First-principles data

formula & symmetry & theory & theoretical bandgap [eV] \\
\hline
ZnTl2Cl2F2 & C2/m, monoclinic & r2SCAN+rVV10 & 3.83 \\
intermetallic Co5IrPt6 & Immm, orthorhombic & r2SCAN & 0.00 \\